DFT results

one Fe adatom at the triangular-microfaceted B step of the Ag(111) surface by transition-state theory on RPBE with r²SCAN+rVV10's prefactor (remark: the same calculation in r2SCAN+rVV10 missed its lab check on barriers) → Γ$_{hop}$ per path for step descent at 25 °C 270000 s⁻¹, Γ$_{hop}$ per path for step descent at 100 °C 6.9e+06 s⁻¹, Γ$_{hop}$ per path for step descent at 250 °C 2.7e+08 s⁻¹, Γ$_{hop}$ per path for step descent at 400 °C 2.1e+09 s⁻¹